Computed values

Q: What does PBEsol give for Cs2Na2HfTe4 (space group C222, No. 21)?
A: The cell volume per atom is 42 Å3/atom.